Q: What does PBE give for YInAlN3 in Cm?
A: The average electronic part of the relative permittivity is 6.212 and the directionally averaged long-wavelength refractive index is 2.492.

Q: What does PBEsol give for orthorhombic InAl₂Sc₃N₆ in Pmm2, #25 (remark: doubtful)?
A: The average electronic part of the relative permittivity is 8.616 and the directionally averaged long-wavelength refractive index is 2.935.

Task: estimate the PBEsol result for orthorhombic ordered Sc₀.₅Al₀.₅N in Pmn2₁, #31.
Answer: average electronic part of the relative permittivity 6.306

Q: What does PBE give for orthorhombic ordered AlP₀.₅As₀.₅ in Pmc2₁, #26?
A: The average electronic part of the relative permittivity is 8.837 and the directionally averaged long-wavelength refractive index is 2.973.